First-principles data

vapor-phase elimination of atomic H from IrH3 to give IrH2 | r²SCAN-D4//ωB97X-D3(BJ) (remark: not checked against measurements) | bond dissociation energy (BDE) at 0 K 3.20 eV
O⁻ production by DEA to gas-phase ReOF2 with ReF2 as the neutral fragment | B2GP-PLYP-D3(BJ)//ωB97X-D3(BJ) (remark: not checked against measurements) | thermochemical threshold at 0 K 5.65 eV
HfO2 (Pca2₁), (101) thin film, +1% biaxial misfit strain, collective polarization reversal passing through the tetragonal structure | r²SCAN+rVV10 (remark: this method missed its lab check; real films switch at far lower fields) | intrinsic Ec from the steepest slope of the path (forward) 18.7 MV/cm | intrinsic coercive field from max. dE/dP along the path, backward switching 18.6 MV/cm
Σ41 (338)[1-10] symmetric tilt grain boundary in bcc Nb | r²SCAN (remark: not checked against measurements; may depend on the cell's size) | ideal work of separation referenced to relaxed pristine surfaces 4.17 J/m^2
elementary step SiCl2CH2CHCH2* + * → SiClCH2CHCH2* + Cl* on CoSi2(111) with Si termination | r²SCAN+rVV10//rev-vdW-DF2 (remark: the same calculation in rev-vdW-DF2 missed its lab check) | barrier height from the adsorbed reactant to the transition state 0.48 eV
IGZO (InGaZnO4) in P2/m, #10, O-site vacancy complexed with a Sn-on-Ga substitution, ordered cation arrangement, at the O site with 2 Ga and 2 Zn nearest neighbours, mean distance 1.99 Å, net magnetization 0 μB in charge state +3 and 1 μB in charge state +2, metastable structure in charge state +3 | HISS (remark: one charge is never the lowest (negative U); the pair isn't bound at some charges; such barriers missed their lab check, and real ones can be far lower) | electron capture barrier from Marcus theory (initial charge state +3) 0.13 eV | classical hole-capture energy barrier from the crossing of the configuration-coordinate curves, initial charge +2 0.00 eV | Marcus-theory energy barrier to hole capture, initial charge +2 0.00 eV
an O vacancy near the interface of amorphous SiO2 on amorphous InGaZnO4, 2.2 Å into the amorphous InGaZnO4 from interface 1, at a site bonded to 1 Ga + 1 In + 1 Zn | r²SCAN (remark: one site in one model; one charge is only metastable; the glass itself may hold the carrier; a lower structure may be missing; the same calculation in HSE06 missed its lab check) | Et − Ev (+2/+1), a-InGaZnO4 2.14 eV | Et − Ev (+2/0), a-InGaZnO4 1.57 eV
gas-phase dissociative electron attachment e⁻ + nBuOH → CH2CH2OH + C2H5⁻, parent molecule: 1-butanol | r²SCAN-D4//ωB97X-D3(BJ) (remark: not checked against measurements) | thermochemical threshold at 0 K 3.76 eV
crystalline germanium (Fd-3m) doped to 1.4×10²¹ cm⁻³ with substitutional bismuth (3.12 atomic percent), regularly spaced neutral dopants, constrained to the pristine r2SCAN cell, no SO coupling, CBM assigned to the L point | LAK on r²SCAN geometries (remark: the same calculation in HSE06 missed its lab check) | computed Eg(charged) − Eg(neutral) for the undoped host with as many extra electrons in jellium -0.013 eV
copper (Cu) in Fm-3m, #225, C_i-H_i defect pair, supercell: 108 sites, separation: 5.08 Å, shared host neighbors: none, Cu neighbors: 6 for C, 6 for H | PBEsol on rescaled r²SCAN geometries (remark: not checked against measurements) | binding energy (positive for attraction) -0.003 eV
dangling orbital on indium coordinated by two P and one O in the vicinity of the interface that Al2O3 forms with the In-terminated (001) surface of InP, 0.4 Å below interface 1 on the InP side, top Al2O3/cation-terminated InP(001) interface | TASK (remark: one site in one model; includes a wider rearrangement of the stack; the same calculation in HSE06 failed its lab check on Si and SiC) | ε(+1/0) − E_VBM, InP 1.03 eV
SiO2/Si(001) (model 2), Si atom (bonded to 4 Si at 2.32 to 2.38 Å; 2.5 Å from the defect's centre; 1.4 Å into the Si from the interface) at an O vacancy with added H (charge -1; 1.1 Å into the Si from the interface) in a stack | HSE06 ΔSCF (remark: atoms' shifts narrowly missed their lab check; one small model of the interface; the passivant doesn't stay bonded at the defect; the frozen core made Si's shifts 12% too large in test molecules) | Si 2p core-level shift (CLS) referenced to the same atom in the defect-free cell -1.22 eV
elementary step WOF4(ads) + Si(ads) → WOF3(ads) + SiF(ads) on tetragonal WSi2(112) with Si termination | rev-vdW-DF2 | length of the breaking W-F bond in the transition state 2.06 angstrom | forming F-Si bond distance at the TS 2.01 angstrom | magnitude of the imaginary vibrational wavenumber at the saddle point, slab kept rigid 116 cm-1 | q_Bader(ads) at the TS -0.05 e | ΔZPE‡ (forward) -0.02 eV
an isolated pair of neutral Li and V atoms, lowest electronic state found | scalar-relativistic r²SCAN | energy separation of the two lowest-lying electronic configurations found at an internuclear distance of 1.8 Å 0.02 eV | energy separation of the two lowest-lying electronic configurations found at an internuclear distance of 2 Å 0.23 eV | energy separation of the two lowest-lying electronic configurations found at an internuclear distance of 2.2 Å 0.39 eV
amorphous Si3N4 with 4.3 NH2 and 4.3 NH per 100 Å² of surface, reaction HexSH → C6H13S* + H* (by S-H scission, opening one of the surface's Si-N bonds; HexSH = hexanethiol), lateral cell area: 1.16 nm² | optB88-vdW//r²SCAN+rVV10 (remark: r2SCAN+rVV10 missed its lab check on barriers; its edge-sharing tetrahedra may be unusually reactive; one patch of a glass that a learned potential made; the slab has a lower form) | activation energy from the adsorbed state 0.77 eV | ETS − E(separated reactants) -0.26 eV
AlN (wurtzite), Mg content 4.17% and Ti content 4.17% of cation sites, zero stress, single Al44Mg2Ti2N48 SQS, monodomain state | GGA-PBEsol (remark: the same calculation in r2SCAN+rVV10 missed its lab check) | piezoelectric strain coefficient d33 7.3 pm/V | piezoelectric strain coefficient d31 -2.9 pm/V | piezoelectric strain coefficient d15 -3.0 pm/V | d33,f (clamped film, along c) 5.25 pm/V
5-layer stack of BN in Ab Bc Ab Ba Ac stacking, stacking sequence read from the bottom up, capital letters denote anions | optB86b-vdW (remark: not checked against measurements) | a (constrained to the monolayer lattice constant aML) 2.510 angstrom | interlayer binding energy per interface 25.51 meV Å⁻² | ΔV (top vacuum − bottom vacuum) 139.0 mV | vertical 2D polarization (up is positive) 1.231 pC/m
HexSH adsorbed on bare Cu2O(111), adsorbed as the whole molecule, 0.81 per square nanometre | rev-vdW-DF2//r²SCAN+rVV10 (remark: not checked against measurements) | adsorption energy E_ads (negative = exothermic) -1.79 eV
amorphous indium gallium zinc oxide with an atomic ratio of In:Ga:Zn = 2:1:1, O atom (bonded to 2 In and 2 Zn; to 2 In and 1 Zn without the defect; 2.93 Å from the defect) at interstitial H (charge -1; as H on metal; nearest metals Ga at 1.6 Å, Zn at 2.4 Å, In at 2.7 Å, In at 3.3 Å and In at 3.3 Å) | LAK on r²SCAN geometries (remark: such values missed their lab check; a learned potential made the glass; usually not the lowest form at this charge) | nuclear quadrupole coupling constant C_Q of ¹⁷O 3.52 MHz
clean (10-10) facet of wurtzite-structure ZnO, reaction Zn* + Hdmae(g) → Zn(dmae)* + H* (on O) (dmae = 2-dimethylaminoethoxide) at a top Zn atom (originally bonded to 3 O), lateral cell area of 1.34 nm² | ωB97M-V//r²SCAN+rVV10 (remark: not checked against measurements) | reaction energy of the ligand's uptake -2.42 eV
aqueous [Cu(CH3S)(H2O)2] complex, T-shaped, singlet, ligand bound by 1 thiol S; ligand, in any protonation state: methanethiolate | B3LYP-D4/C-PCM with 12 explicit outer waters | mean bond length from Cu to the ligand's thiol S 2.201 Å | mean Cu–O(water) bond distance 2.132 angstrom | number of H-bonds donated to outer-shell waters 4 | number of H-bonds accepted from outer-shell waters 4
reaction Ni(CH2CHCH2)(Cp)* → Ni(CH2CHCH2)* + (Cp)* on Al/Ni-terminated NiAl(110) precovered with 12.8 Al per nm², simulation cell of 0.94 nm² in the surface plane | r²SCAN+rVV10//rev-vdW-DF2 (remark: the same calculation in rev-vdW-DF2 missed its lab check on clean surfaces' barriers; DFT didn't follow the whole path) | barrier height from the adsorbed reactant to the transition state 0.53 eV | ETS − E(gas-phase reactant) -0.25 eV
amorphous indium gallium zinc oxide with an atomic ratio of In:Ga:Zn = 4:1:1, In atom (bonded to 5 O at 2.08 to 2.18 Å), quenched, defect-free, sample ID 1 | r²SCAN (remark: such values missed their lab check, which had only other elements; a learned potential made the glass; the sign means little, as η is near 1) | C_Q(¹¹⁵In) 175 MHz | ηQ 0.93
parallel-plate capacitor of wurtzite-type Al0.67Sc0.33N(0001) with both Mo(110) plates grounded, 8 cation planes thick, ordered alloy with zigzag chains of the rarer cation, bcc Mo strained to fit the film, abrupt single-domain model, with 1 N added for each outermost cation at its top interface, polarized toward the top interface, planes counted from the interface that the polarization points away from | r²SCAN+rVV10 (remark: not checked against measurements) | out-of-plane polar off-centering of cations relative to anions in cation plane 1 0.56 angstrom | out-of-plane polar off-centering of cations relative to anions in cation plane 2 0.53 angstrom | out-of-plane polar off-centering of cations relative to anions in cation plane 3 0.53 angstrom | out-of-plane polar off-centering of cations relative to anions in cation plane 4 0.54 angstrom | out-of-plane polar off-centering of cations relative to anions in cation plane 5 0.54 angstrom | out-of-plane polar off-centering of cations relative to anions in cation plane 6 0.53 angstrom